DFT results

- amorphous InGaZnO4, O atom (bonded to 3 Ga; 2.73 Å from the defect) at an O vacancy (charge 0; the missing O was bonded to 1 In, 2 Ga and 1 Zn; nearest metals In at 1.6 Å, Zn at 2.0 Å, Ga at 2.3 Å, Ga at 2.5 Å and Ga at 2.8 Å): r2SCAN (remark: not checked against measurements; a learned potential made the glass; with the core hole its sign may differ) initial-state O 1s binding energy relative to the average for oxygen in the defect-free film 0.34 eV, O 1s binding energy shift in the initial-state approximation, relative to the same atom without the defect 0.41 eV